First-principles data

TiGe2 (space group P6/mmm) by PET-OMat-S (machine-learned potential) -> formation energy -0.10 eV per atom
IrAuGe2 (space group Pmn21) by GGA-PBE -> lattice constant a 3.782 Å, lattice constant b 5.862 Å, lattice constant c 6.234 Å, density 12.84 g/cm³, mean distance to the nearest neighbour 2.506 Å
tetragonal WGe2 (space group #139) by r2SCAN+rVV10 (remark: doubtful: it includes the strain energy of another functional's geometry) -> formation energy 0.08 eV per atom
monoclinic ScGa2AlN4 (space group #6) by LDA -> electron effective mass 0.28 electron masses